Computed values

hybrid DFT (HSE06) gives Mgᵢ in orthorhombic Mg₄Se₃S (Pmn2₁) (remark: further charges may be stable) a (2+/+) thermodynamic transition level above the valence band edge of 3.15 eV and a (2+/+) thermodynamic transition level below the conduction band edge of 0.72 eV.